Computed values

crystal	case	method	remark	result
bare C54-TiSi2(001)	MoO2Cl2 adsorbed on a full inhibitor layer of ethanol (bound by EtOH → C2H5O* + H*; 5.1 per nm²), 1.57 nm² cell	transition-state theory on optB88-vdW//r2SCAN+rVV10	not checked against measurements; it binds more strongly between the inhibitors; rates may be too high at low temperature; the slab has a lower form; with estimated vibrations	log10 of the rate constant of molecular desorption in s⁻¹ (250 °C) 11.3; log10 of the rate constant of molecular desorption in s⁻¹ (400 °C) 12.5; log10 of the rate constant of molecular desorption in s⁻¹ (550 °C) 13.2
amorphous HfO2 with a surface OH density of 6.7 nm⁻²	Si atom (bonded to 2 N and 2 C) of intact adsorbed SiMe2(NMe2)2, areal coverage of 0.84 per square nanometer	HSE06 ΔSCF on r2SCAN+rVV10 geometries	its lab check passed, but had no case like this; one small patch, and a learned potential made the glass	core-level Si 2p3/2 binding energy (from the vacuum level of the adsorbate-free surface, calibrated to one measured line) 105.62 eV
F at the coincidence interface of Ir(111) with O-terminated α-quartz SiO2(0001)	substituting for Ir 0.1 Å from the interface plane, one solute atom per 0.83 nm², matched at 13:4 surface cells, rotated by 13.9°, SiO2 strained by -0.4% and -0.4%	r2SCAN	not checked against measurements; an idealized interface, with no sites tried inside the SiO2; the partner has distorted; a lower, rearranged form isn't counted; the solute relaxes over 1 Å off that site	segregation energy from a substitutional site in bulk Ir (negative if bound) -3.41 eV
Ni substituting for W at the Σ9 (114)[1-10] symmetric tilt grain boundary in bcc W	boundary decorated with one Ni atom per 0.21 nm², elongated along its normal at 0 K with the cross-section held fixed, bicrystal cell of 34 sites, smallest width 4.5 Å, interboundary distance 13 Å, strain computed from the undecorated bicrystal's length	r2SCAN	not fully relaxed	radius of the largest void, to the nearest nucleus (at 12% strain) 3.0 Å; largest lateral slip between neighbouring atoms (at 12% strain) 1.7 Å